First-principles data

BaI2O6 [C2/c] by r2SCAN+rVV10 -> bulk modulus 30 GPa
ScSbO4 [P2_1/c], (011)-oriented surface by DFT (r2SCAN) -> surface formation energy 1.19 J m⁻²
In2PdRh [Fm-3m] by r2SCAN+rVV10 -> total magnetic moment per atom 0.00 μB/atom
Mg2Mo3O8 [P63mc] by r2SCAN+U -> density 5.41 g/cm3, energy relative to competing phases 68 meV/atom
CsRbIr2Ta2O12 [Imm2], temperature: 300 by Boltzmann equation in PET-OMat, on a structure that the potential relaxed and DFT didn't -> average fractional linewidth Γ/ω at T = 300 K from the phonon BTE with an ML potential 5.87 %, off-diagonal fraction κ_OD/κ_L at 300 K (phonon Boltzmann transport, MLFF) 36.55 %, fraction of the scattering of heat-carrying phonons arising from four-phonon (4ph) processes at 300 K in a Boltzmann transport calculation with a machine learning interatomic potential (MLIP) 15.6 %, κ-weighted median phonon MFP (MLIP, BTE, 300 K) 2.4 nm
OF2 [Aea2], (110) surface by r2SCAN+rVV10 -> surface formation energy 0.09 J m⁻²
Ti3O5 [C2/m] by DFT (r2SCAN) -> G 100 GPa, Young's modulus (Y) 256 GPa
Al10Si21As9 [P-4m2] by DFT (r2SCAN) -> enthalpy of formation -0.25 eV/atom